ωB97M-V//ωB97X-D3(BJ) run on gaseous Mo(O)H, name: hydridooxomolybdenum (remark: a ground state's spin is unsure) finished: change in the anion's energy on relaxing from the neutral's geometry = -0.09 eV
ωB97M-V//ωB97X-D3(BJ) run on gas-phase dissociative electron attachment e⁻ + HfCpCl → HfCl⁻ + Cp (remark: not checked against measurements; a ground state's spin is unsure; spin-contaminated) finished: thermochemical threshold energy at 0 K = 4.30 eV
a collision-limit estimate on ωB97M(2)//PBE0-D3(BJ) run on the gas-phase reaction [Ti(SH)4]2 → 2 Ti(SH)4 (remark: not checked against measurements) finished: log10 of an upper bound on the high-pressure rate constant in s⁻¹ (200 °C) = 10.0, log10 of an upper bound on the high-pressure rate constant in s⁻¹ (300 °C) = 11.9
PBEsol + Boltzmann transport with a constant mean free path run on IrGe [Pnma], relaxed using the r2SCAN functional, b the shortest axis and c the longest (remark: not checked against measurements) finished: transverse orbital magnetoresistance Δρ/ρ (averaged over three axes, with field times mean free path at 100 T nm) = 1.2 %, transverse orbital magnetoresistance Δρ/ρ (averaged over three axes, with field times mean free path at 1000 T nm) = 30 %, longitudinal orbital magnetoresistance Δρ/ρ (averaged over three axes, with field times mean free path at 100 T nm) = 0.70 %, longitudinal orbital magnetoresistance Δρ/ρ (averaged over three axes, with field times mean free path at 1000 T nm) = 18 %
ωB97M-V/C-PCM//B3LYP-D4 run on the aqueous cleavage of the Si-Si bond of SiH(SiH3)(OH)-SiH3 (a cluster model of silicon) by water, 3 further explicit waters, in pure water, associative path (remark: this method missed its lab check) finished: Gibbs energy of the reactant complex relative to the separated reactants (25 °C) = 15.4 kJ/mol, Gibbs energy of the first intermediate relative to the separated reactants (adduct, 25 °C) = 99.2 kJ/mol, Gibbs energy of the second transition state relative to the separated reactants (Si-Si breaks, 25 °C) = 110.9 kJ/mol, Gibbs energy of the second intermediate relative to the separated reactants (with the bond broken and a new group on the center, 25 °C) = 91.9 kJ/mol, Gibbs energy of the third transition state relative to the separated reactants (H transfer, 25 °C) = 98.4 kJ/mol, Gibbs energy of the product complex relative to the separated reactants (25 °C) = -82.3 kJ/mol
HSE06 on r²SCAN+rVV10 geometries run on free-standing (112) slab of tetragonal (P42/nmc) HfO₂ with 8 cation layers, orientation referred to a 3.6 Å × 3.6 Å × 5.2 Å cell, in-plane strain ε_xx = ε_yy = +1.5%, uncovered faces (remark: this method missed its lab check; it may have no barrier to the lower form; only metastable; the k-mesh can miss a band edge) finished: ionisation energy (from the bulk band edge, face with the higher vacuum level) = 7.82 eV, ionisation energy (from the bulk band edge, face with the lower vacuum level) = 6.99 eV
rev-vdW-DF2//r²SCAN+rVV10 run on Mo(100) surface carrying 5.1 adsorbed nitrogen atoms per nm², with no termination before adsorption, reaction 1/2 N2(g) → N(surface), 0.79 nm² slab cell (remark: r2SCAN+rVV10 missed its lab check; r2SCAN+rVV10's magnetism here may be an artefact) finished: mean reaction energy (from zero up to this coverage) = -2.58 eV, mean reaction energy (from 2.5 per nm² up to this coverage) = -2.64 eV
rev-vdW-DF2 run on the reaction AlBrCl2* → AlBrCl* + Cl* on Al-terminated Al3Ti(110) (remark: this method missed its lab check) finished: activation barrier from the adsorbed reactant = 0.22 eV, energy of the transition state relative to the gas-phase reactant = -1.90 eV
B2GP-PLYP-D3(BJ)//ωB97X-D3(BJ) run on reaction NbOBr₃(g) + e⁻ → NbBr₃(g) + O⁻(g) (remark: not checked against measurements) finished: thermochemical threshold energy at 0 K = 6.41 eV
transition-state theory on rev-vdW-DF2//r²SCAN+rVV10 run on hydroxylated h-La₂O₃(0001) with 10.0 OH nm⁻², reaction OH* + aniline → NHPh* + H2O, in-plane cell area 1.20 nm², pressure of the gas 10 Pa (remark: this method missed its lab check on sticking probabilities; includes a rearrangement of the surface; the slab has a lower form; the surface has many forms, and lower ones may exist) finished: Arrhenius activation energy of the reaction from the adsorbed state (250 °C) = 0.23 eV, log10 of the rate constant of the reaction from the adsorbed state in s⁻¹ (250 °C) = 10.4
CCSD(T)//ωB97X-D3(BJ) run on reaction YBr₂(g) + e⁻ → YBr(g) + Br⁻(g) (remark: not checked against measurements) finished: thermochemical threshold energy at 0 K = 0.92 eV
r2SCAN run on amorphous 2:3:1 indium-gallium-zinc oxide, O atom (bonded to 2 In and 1 Ga; 3.20 Å from the defect) at interstitial H (charge -1; as H on metal; nearest metals Ga at 1.8 Å, In at 2.0 Å, Ga at 2.8 Å, Ga at 3.0 Å and Ga at 3.2 Å) (remark: such values missed their lab check; a learned potential made the glass; usually not the lowest form at this charge) finished: quadrupole coupling C_Q of ¹⁷O = 5.16 MHz, field-gradient asymmetry η = 0.70
r2SCAN run on the 180° domain wall on (010) in polar orthorhombic (Pca21) ZrO2, with the tetragonal pattern kept and the polar layers in register, at -2% biaxial strain across the polar axis (remark: not checked against measurements) finished: wall energy = 323.5 mJ/m², barrier for the whole wall to move one step (with oxygen staying in its cation tetrahedron) = 37.9 mJ/m², change in polarization across the wall (with oxygen staying in its cation tetrahedron) = 118.0 μC/cm²
RPBE//r²SCAN+rVV10 run on clean Ge(001)-2×1 with −3.0% in-plane biaxial strain, reaction PH3(g) → PH2* + H* (dissociative adsorption) at the two atoms of one dimer (bare Ge and bare Ge), in-plane supercell area 2.41 nm² (remark: r2SCAN+rVV10 missed its lab check on barriers) finished: activation barrier (from the adsorbed state) = 0.93 eV, transition-state energy (relative to the separated reactants) = 0.56 eV, reverse barrier = 1.32 eV
CCSD(T)//ωB97X-D3(BJ) run on gas-phase dissociation Al(vinyl)Cl → Al(vinyl) + Cl (remark: not checked against measurements) finished: bond dissociation energy at 0 K = 3.52 eV
B2GP-PLYP-D3(BJ)//ωB97X-D3(BJ) run on the gas-phase ion-pair formation e⁻ + SiHFI2 → SiFI2⁺ + H⁻ + e⁻ (remark: not checked against measurements) finished: thermochemical threshold energy at 0 K = 10.62 eV
HISS + one-dimensional multiphonon theory with HSE06 coupling run on α-Al₂O₃ [R3̄c], Ru interstitial, total magnetic moment 1 μB for q = +1 and 2 μB for q = 0 (remark: the spin is unsure; near or past the s-wave limit, so it only shows fast capture; such values missed their lab check badly, and real capture can be far faster) finished: direct multiphonon capture cross-section at 300 K (electron capture at charge +1) = 4.9e-14 cm²
HSE06 run on H adsorbed on free-standing monolayer 1T-SnSe₂ (remark: a shallow level, mostly set by the cell's size; depends on the cell's size; such values missed their lab check) finished: transition level above valence band (+1/0) = 1.17 eV, transition level below conduction band (+1/0) = 0.35 eV, transition level relative to the vacuum level (+1/0) = -5.41 eV
rev-vdW-DF2 run on CH2CNC adsorbed on Ni(111) (remark: this method missed its lab check) finished: formation energy (against CH4(g), NH3(g) and H2(g)) = 4.74 eV
r²SCAN+rVV10//rev-vdW-DF2 run on CHCN adsorbed on the N/Ti-terminated TiN(100) surface (remark: the same calculation in rev-vdW-DF2 missed its lab check) finished: formation energy (against CH4(g), NH3(g) and H2(g)) = 3.75 eV
PBEsol run on As_Si substitutional defect at the coincidence-site-lattice interface of Si-terminated CoSi₂(111) and Ru(0001), 0.86 nm² of interface per solute atom, supercell with 7:13 surface cells, rotation angle 5.2°, in-plane strains in Ru of 2% and 2% (remark: not checked against measurements; an idealized interface, with no sites tried inside the Ru) finished: segregation energy from a substitutional site in bulk CoSi2 (negative if bound) (most stable site) = -0.23 eV
LAK on r²SCAN geometries run on Si3Ge (P-4m2) with Sn on 6.25% of the Ge sites (7.5×10²⁰ cm⁻³), ordered alloy, periodic array of neutral dopants, at the undoped r2SCAN lattice, no spin-orbit coupling (remark: not checked against measurements) finished: dopant scattering potential for electrons (rms matrix element times cell volume, between states 0.57 Å⁻¹ apart and 0.21 eV from the band edge) = 3 eV Å³
ωB97M-V//ωB97X-D3(BJ) run on intermediate along the RhCl(PF₃)₂ + SiH₂Cl₂ → Rh(SiHCl₂)(PF₃)₂ + HCl silylation pathway in the gas phase, singlet, Rh–Cl not yet broken, Rh–Si already formed, no other reacting bond present (remark: not checked against measurements) finished: enthalpy at 298 K relative to the separated reactants = -99.7 kJ/mol
ωB97M-V//PBE0-D3(BJ) run on gas-phase reaction RuHI2 → RuI + HI (remark: not checked against measurements; unsure, as CCSD(T) disagrees; spin-orbit coupling is treated only roughly) finished: reaction enthalpy at 298 K = 181.3 kJ/mol, Gibbs energy of reaction at 298 K and 1 bar = 145 kJ/mol, Gibbs energy of reaction at 500 K and 1 bar = 118 kJ/mol, Gibbs energy of reaction at 700 K and 1 bar = 91 kJ/mol